Crystal  Symmetry  Theory  Remark  Formation energy [eV atom⁻¹]
Hf2CS2  I4/mmm  LDA  -  -0.89
Zr$_{2}$Hf$_{2}$C$_{3}$P  R-3m, no. 166  r2SCAN  doubtful: it includes the strain energy of another functional's geometry  -1.19
ordered In$_{0.8}$Ga$_{0.2}$As$_{0.4}$P$_{0.6}$  I-4m2, no. 119  PBE  -  -0.26
AlB$_{5}$Sb$_{6}$  P-6m2, no. 187  r2SCAN+rVV10  doubtful: it includes the strain energy of another functional's geometry  0.96
MnVTe4  P-6m2  SevenNet-0 (machine-learned potential)  doubtful: it includes the strain energy of another functional's geometry  -0.18
Ni$_{6}$FeOs  C2/m, no. 12  PBEsol  doubtful: it includes the strain energy of another functional's geometry  0.04
Mn$_{2}$MoSi  Fm-3m, no. 225  PBEsol  -  -0.36
RuHfSr$_{2}$O$_{6}$  I4/m, no. 87  LAK  doubtful: it includes the strain energy of another functional's geometry  -2.95